[r2SCAN meta-GGA] MnScGaS4 (space group Pnma), (110) surface: surface energy = 0.71 J/m²
[r2SCAN+rVV10] (100) RuAsSe surface (space group P21, #4): surface energy = 1.20 J/m²
[r2SCAN meta-GGA] (102) ruthenium tetraphosphide surface (space group C2/c, #15): surface energy = 1.27 J/m²
[r2SCAN+rVV10] FeSbSe (space group P21/c), (001) surface, no spin: surface energy = 1.26 J/m²
[r2SCAN meta-GGA] (111) ordered Ba0.5Ca0.5Sn3 surface (space group P4/mmm, #123) (remark: perhaps lowered by a distortion): surface energy = 0.40 J/m²
[r2SCAN meta-GGA] (11-1) Zn(OH)2·H2O surface (space group Cc, #9) (remark: may be polar): surface energy = 0.63 J/m²
[r2SCAN meta-GGA] (010) TlAgGeTe3 surface (space group Cc, #9) (remark: perhaps lowered by a distortion): surface energy = 0.15 J/m²
[r2SCAN meta-GGA] Co4Be3Si (space group Im-3m), (310) surface, no spin: surface energy = 3.24 J/m²
[r2SCAN meta-GGA] Mn-Sn compound Mn5Sn7 (space group I4mm, #107), (101)-oriented surface: surface energy = 0.71 J/m²
[r2SCAN meta-GGA] rubidium mercury aluminum selenide (RbHgAlSe3) (space group P21/c, #14), (120)-oriented surface: surface energy = 0.11 J/m²
[r2SCAN+rVV10] cesium silver cadmium telluride (CsAgCdTe2) (space group Pnma, #62), (302)-oriented surface: surface energy = 0.41 J/m²
[r2SCAN meta-GGA] SmHfZr4GeNbO16 (space group P2), (010) surface: surface energy = 1.07 J/m²
[r2SCAN meta-GGA] (110) ZnHf2Zr3Ta2O16 surface (space group P1, #1) (remark: perhaps lowered by a distortion): surface energy = 1.44 J/m²
[r2SCAN meta-GGA] rubidium mercury germanide (Rb2HgGe) (space group Cmcm, #63), (110)-oriented surface: surface energy = 0.25 J/m²
[r2SCAN meta-GGA] In8Hf2O15 (space group C2/c), (10-1) surface: surface energy = 0.60 J/m²
[r2SCAN+rVV10] (110) (NO)F·4HF surface (space group Cc, #9): surface energy = 0.21 J/m²